Calculated properties

In₂GaAlS₆ (R3) was studied in DFT (PBEsol), where its volume equals 19.6 A^3/atom. NiIn4AuSn4 (C2) was studied in DFT (PBEsol) (remark: doubtful), where its electronic density of states near the Fermi level (within about 0.2 eV) equals 0.263 states/eV per atom. Fe₃Pt₂Ni₃ (P4mm) (-1.5% [110] uniaxial strain) was studied in DFT (PBEsol), where its net magnetic moment μ equals 1.37 μB/atom. Within r2SCAN meta-GGA, LaYH₆O₆ (P6̄) (+1.2% equibiaxial strain in (0001)) is found to have a volume of 9.5 A^3/atom.